Computed values

Task: estimate the r²SCAN result for the (211) face of Ho3TlN (holmium thallium nitride) (Pm-3m).
Answer: surface formation energy 1.45 J m⁻²

Task: estimate the r²SCAN result for Ir5Ge7 (iridium germanide) (I4mm).
Answer: shear elastic modulus 67 GPa and elastic modulus (E) 179 GPa

Q: What does HSE06 with spin-orbit coupling where it matters, over all directions give for MgGa2SiN4 (I-42m)?
A: The electron effective mass m* is 0.30 mₑ.

Task: estimate the r²SCAN result for the Mn-Co-Al compound MnCoAl2 (P4/mmm).
Answer: shear elastic modulus 100 GPa and elastic modulus (E) 235 GPa

Task: estimate the HSE result for Cd2Sn2SbP3 (C2).
Answer: computed band gap E_g 0.75 eV

Q: What does r²SCAN give for the Zr-Au compound ZrAu3 (Pmmn)?
A: The shear elastic modulus is 48 GPa and the elastic modulus (E) is 132 GPa.

Q: What does GGA-PBEsol give for VCoAs (vanadium cobalt arsenide) (Pnma)?
A: The shear elastic modulus is 103 GPa and the elastic modulus (E) is 266 GPa.

Task: estimate the r²SCAN result for Mg2ZnTe3 (magnesium zinc telluride) (Cmc2_1) (temperature: 300).
Answer: maximum directional lattice thermal conductivity at 300 K from the Boltzmann transport equation with r2SCAN 10.84 W/m-K, average LTC at 300 K excluding isotope scattering, from r2SCAN Boltzmann transport calculations 10.07 W/m-K, 4-phonon to total scattering rate ratio for heat-carrying modes (phonon BTE, r2SCAN, 300 K) 16.8 %, κ-weighted median phonon MFP (r2SCAN, BTE, 300 K) 193.2 nm, r2SCAN phonon thermal conductivity in the a direction at 300 K from Boltzmann transport theory 8.81 W/m-K and κ_L along b at 300 K (r2SCAN, phonon BTE) 9.61 W/m-K

Task: estimate the G0W0@r²SCAN result for Sc3IrC4 (scandium iridium carbide) (C2/m).
Answer: hot-electron lifetime at 2 eV (G0W0) 7.5 fs, inelastic mean free path (IMFP) of 2 eV electrons from G₀W₀ 2.04 nm, inelastic mean free path (IMFP) of 5 eV electrons from G₀W₀ 0.4 nm, quasihole lifetime at 2 eV from one-shot GW 5.8 fs and inelastic scattering length of holes at 2 eV in the G0W0 approximation 1.9 nm

Task: estimate the r²SCAN, with independent particles result for the Ir-Pt compound IrPt4 (R-3m).
Answer: film extinction coefficient at 365 nm 3.37 and Re(ñ) of the film at 365 nm 1.50

Q: What does perturbation theory (r²SCAN) give for ordered Mg0.8Cd0.2Te (P3m1)?
A: The high-frequency dielectric constant used as input to AMSET is 5.4.

Task: estimate the G0W0@HSE06 with spin-orbit coupling result for delta-TaN (Fm-3m).
Answer: energy margin of the class assignment at the G0W0 level 0.54 eV